Calculated properties

4H-SiC, pair made of the C self-interstitial and the O interstitial, 4H polytype, charge +2, Cs symmetry, atom: the defect's C, with 2 C and 1 Si as neighbours
functional: r2SCAN
remark: further local modes may be missing
on-site force constant (stiffest axis, with all other atoms held): 73.7 eV/Å²
on-site force constant (middle axis, with all other atoms held): 35.6 eV/Å²
on-site force constant (softest axis, with all other atoms held): 14.5 eV/Å²